{"formula": "hexagonal ILiO₃", "xc": "Boltzmann equation in r2SCAN+U", "wave-like tunneling fraction of the lattice thermal conductivity at 300 K from the Boltzmann transport equation with r2SCAN+U [%]": 15.44, "r2SCAN+U anisotropy ratio (max/min) of the lattice thermal conductivity at 300 K": 1.07, "lattice thermal conductivity along the least conductive direction at 300 K (r2SCAN+U) [W/m-K]": 2.23, "mean fractional phonon linewidth ⟨Γ/ω⟩ at T = 300 K from r²SCAN+U [%]": 5.4, "orientation-averaged phonon thermal conductivity at T = 300 K from r²SCAN+U Boltzmann transport calculations [W/m-K]": 2.28, "expt.": "thermal conductivity 1.27 W/(m K) (α, single crystal, in the basal plane)"}